According to DFT (r2SCAN), Zr2ON2 (P1, No. 1) has an elastic constant (C45) of 6.5 GPa, an elastic constant (C46) of 0.4 GPa and an elastic constant (C56) of 0.3 GPa.
At the r2SCAN+rVV10 level, the bismuth gallium selenide Bi3GaSe6 (Cmc2_1, No. 36) shows a nearest neighbours (Ga–Se) of 2.37 Å and a nearest neighbours (Bi–Se) of 2.86 Å.
According to r2SCAN+rVV10, La2SeS2 (Immm) has an energy of formation of -2.38 eV per atom.
According to DFT (r2SCAN), Hf2RhZn (P4/mmm) has a unscreened plasma energy of free electrons of 4.32 eV, a least unscreened plasma energy over polarisations of 3.95 eV, a lowest plasmon of 15.93 eV, a sunlight absorbed by an opaque piece of 44 %, a daylight through a 10 nm film of 26 % and a width of hyperbolic range of 0.00 eV.